First-principles data

Zn3GdN3 (P6_3/mmc, No. 194) by DFT-r2SCAN -> formation energy -0.57 eV per atom